DD-r²SCANH predicts that Cu substituting for Cd (site 1 of 2) in Mg5Cd3S8 [P-4] (1 in 6) has a calculated widest gap near the Fermi level of 2.811 eV, a calculated gap between filled and empty levels of 0.000 eV, a net spin moment of the cell of 1 μB and a largest spin moment on one atom of 0.417 μB.
r²SCAN+rVV10 gives a freestanding sheet of Bi2SSeI2 [#6] (1L nanosheet) (remark: doubtful) an electron affinity of 4.39 eV.
SOGGA11 gives Y2Co3Rh [R-3m] (remark: not the ground state) a net magnetic moment of 0.56 μB per atom.
r²SCAN+SOC predicts that Si_{Ge} (next to 4 Ge and 4 Hf) in AgHfGe2 [#129] (1-in-16 replacement) (remark: doubtful: it includes the strain energy of another functional's geometry) has a substitution energy of 0.01 eV.